With rev-vdW-DF2, we obtain for a parallel bilayer of GaSe-type GaTe in AbbA BccB stacking (site order: bottom to top, uppercase = anion) (remark: not checked against measurements; sensitive to the choice of valence shells) an interlayer spacing between the facing atomic planes of 3.403 Å.
Calculations on PtSSe (Se/Pt/S, bottom to top) atop monolayer PtS2, AbC AcB stacking (anion positions in capital letters, lowest plane first, strained to remove the lattice mismatch) with optB86b-vdW (remark: not checked against measurements; sensitive to the choice of valence shells) yield an interlayer spacing between the facing atomic planes of 2.837 Å.
With r2SCAN+rVV10, we obtain for AbbA BccB stacking of GaSe-type In2SeTe (Te-In-In-Se from the bottom) on GaSe-type In2SeTe (Se-In-In-Te from the bottom) (site order: bottom to top, uppercase = anion) (remark: not checked against measurements) an interlayer spacing between the facing atomic planes of 3.429 Å, an electrostatic potential step (vacuum above minus below) of -27.7 mV, an interlayer shear mode of rigid layers of 11.5 cm-1, an interlayer breathing mode of rigid layers of 20.6 cm-1, a mean electrostatic potential at the upper layer's atoms minus the lower's of -27.9 mV and an electron transfer from the lower layer to the upper of 0.83 ×10¹² cm⁻².
With rev-vdW-DF2, we obtain for a bilayer of ZrSSe (Se-Zr-S from the bottom) on GaSe in AbbA BcA stacking (sites lettered from the bottom, anions in capitals, strained to a common lattice) (remark: not checked against measurements; sensitive to the choice of valence shells) an interlayer spacing between the facing atomic planes of 3.101 Å.
Calculations on an AbC-AbC-stacked parallel MgI2 bilayer (site order: bottom to top, uppercase = anion) with r2SCAN+rVV10 yield an interlayer spacing between the facing atomic planes of 3.569 Å, an interlayer shear mode of rigid layers of 12.5 cm-1 and an interlayer breathing mode of rigid layers of 25.0 cm-1.
Calculations on a parallel bilayer of Bi2Se3 in AbCaB AbCaB stacking (sites lettered from the bottom, anions in capitals) with r2SCAN+rVV10 yield an interlayer spacing between the facing atomic planes of 3.014 Å, an interlayer shear mode of rigid layers of 9.1 cm-1 and an interlayer breathing mode of rigid layers of 19.0 cm-1.
With optB86b-vdW, we obtain for SnSSe (S/Sn/Se, bottom to top) atop monolayer ZrSe2, AbC AcB stacking (anion positions in capital letters, lowest plane first, strained to remove the lattice mismatch) (remark: not checked against measurements; rough, as the gap is nearly or fully closed; sensitive to the choice of valence shells) an interlayer spacing between the facing atomic planes of 2.951 Å.